Calculated properties

CaSc2Pt3 in P4/mmm, Ni substituting for Pt (Ni_Pt) (14-fold site), 1-in-12 replacement; DFT-r2SCAN; ΔE_sub: 1.71 eV
alpha-TeO2 in P41212; DFT-HSE06; calculated largest energy gap near the Fermi level: 4.146 eV; calculated E_gap (HOMO-LUMO): 4.146 eV; vs lab value: optical gap = 3.5 eV
ordered Si0.5Sn0.5 in Fmmm; r²SCAN+D3(BJ)+SOC; electronic density of states near the Fermi level (within about 0.4 eV): 0.093 states/eV per atom
SnSi4CGe4 in I-4m2, neutral Si-on-C antisite, 50-atom cell, from the pure elements; BLYP (remark: doubtful: it includes the strain energy of another functional's geometry); ΔEf: -1.56 eV